At the HSEsol level, As2 In1 K2 Na1 (space group Ibam) shows a magnetic moment per atom of 0.0 μB per atom.

At the r²SCAN+rVV10 level, ThNF (space group R-3m) shows a magnetic moment per atom of 0.0 μB per atom.

According to r²SCAN+rVV10, Pd2BiPo (space group P-6m2) has a magnetic moment per atom of 0.0 μB per atom.

At the r²SCAN+rVV10 level, Ag1 Tc2 Ti3 (space group P4/mmm) shows a magnetic moment per atom of 0.0 μB per atom.